DFT results

SiO2 on (110)-oriented Si, Si atom (bonded to 4 Si at 2.35 to 2.42 Å; 1.3 Å from the defect's centre; 0.5 Å into the Si from the interface) at an O vacancy (charge 0; 0.6 Å into the amorphous SiO2 from the interface) in a stack by HSE06 ΔSCF (remark: atoms' shifts narrowly missed their lab check; one small model of the interface; the frozen core made Si's shifts 12% too large in test molecules) → core-level Si 2p binding-energy shift (relative to the same atom without the defect) -0.66 eV
Al2Sc (space group Fd-3m), interstitial Al, Al-Al dumbbell on Al's site, oriented about ⟨01-1⟩ by r²SCAN → relaxation volume (96-site supercell) 26.1 Å³